Simulation summary

With r2SCAN, we obtain for an isolated Y solute atom in ZrGe (Pnma, No. 62) a heat of solution of yttrium on the zirconium sublattice of -1.52 eV, a Zr-site substitutional solution enthalpy of Y at solute saturation of 0.31 eV and a volume change per Y atom substituting for Zr of 6.7 Å^3. Calculations on Sb(N3)3 (P-1) with r2SCAN+rVV10 yield a ρ of 2.92 g cm⁻³, a signed distance to the hull of all other phases (positive above) of 606 meV atom⁻¹ and a cohesive energy of 4.02 eV/atom. Calculations on Th$_{3}$Os$_{4}$Si$_{4}$ (Immm, No. 71) with r2SCAN yield a volume of 19.2 Å³ per atom. Calculations on Hf$_{3}$Ta$_{2}$Si$_{3}$ (P6$_{3}$/mcm, No. 193) with r2SCAN yield a bulk modulus of 174 GPa. Calculations on the (0001) surface of Pd$_{6}$In$_{2}$B (P6$_{3}$mc, No. 186) (slab: large) with RPBE yield a C adsorption energy (RPBE) of 4.15 eV, a RPBE adsorption energy of CH$_{3}$ of 1.02 eV and a RPBE adsorption energy of C relative to that of CH$_{3}$ of 3.12 eV. With HSE06, we obtain for Ag$_{8}$MnIn$_{7}$Te$_{12}$Se$_{3}$I (P1, No. 1) a computed band gap E$_{g}$ of 1.16 eV. With r2SCAN, we obtain for LuInZr$_{2}$N$_{2}$ (P6$_{3}$/mmc, No. 194) a volume of 16.0 Å³ per atom. Calculations on Pa$_{2}$CuAu$_{3}$ (Fmmm, No. 69) with r2SCAN yield a volume of 20.1 Å³ per atom.